According to HSE06 on r2SCAN geometries, an In atom (bonded to 6 O; 2.53 Å from the defect) at interstitial H (charge +1; as a hydroxyl; nearest metals In at 2.5 Å, In at 2.6 Å, In at 2.7 Å, Zn at 2.9 Å and Ga at 3.2 Å) in low-density amorphous structure of InGaZnO4 at 4.75 grams per cubic centimetre (remark: such values missed their lab check, which had only other elements; a learned potential made the glass) has a quadrupole coupling constant C_Q of ¹¹⁵In of 250 MHz.